{"compound": "monoclinic Sr8V6O19", "space_group": "C2", "method": "r2SCAN+U", "volume [Å³/atom]": 12.8}